Simulation summary

According to MACE-MPA-0 (machine-learned potential), tetragonal NiAu$_{8}$ (001) (I4/mmm, tetragonal) (4.0 Å thick film) has a specific surface energy of 0.97 J/m².
According to DFT-PBEsol, rhombohedral Pt$_{3}$Cu$_{4}$ (11$\bar{2}$0) (R3m, rhombohedral) (5.3 Å thick film) has a specific surface energy of 2.17 J/m².
At the r²SCAN+D3(BJ)-ATM+SOC level, the (110) surface of MnP-type ZrTe (Pnma) (8.3 Å film) (remark: doubtful: it includes the strain energy of another functional's geometry) shows a specific surface energy of 1.34 J/m².
At the MACE-MPA-0 (machine-learned potential) level, orthorhombic Co$_{3}$NiSiGe (100) (Pmn2$_{1}$, orthorhombic) (5.5 Å thick film) shows a specific surface energy of 2.03 J/m².
At the DFT-PBEsol level, tetragonal Mn$_{3}$Si$_{4}$ (101) (I4/mmm, tetragonal) (8.5 Å thick film) shows a specific surface energy of 2.69 J/m².
At the DFT-HSE06 level, tetragonal BaSr$_{4}$Zn (110) (P4/mmm, tetragonal) (8.5 Å thick film) (remark: doubtful: it includes the strain energy of another functional's geometry) shows a specific surface energy of 0.34 J/m².
At the MS-B86bl level, monoclinic MnAu$_{6}$Ag$_{2}$ (100) (C2/m, monoclinic) (8.6 Å thick film) (remark: doubtful: it includes the strain energy of another functional's geometry) shows a specific surface energy of 1.03 J/m².
According to HSEsol+SOC, cadmium metagermanate perovskite (100) (Pnma, orthorhombic) (10.6 Å thick film) (remark: doubtful: it includes the strain energy of another functional's geometry) has a specific surface energy of 1.06 J/m².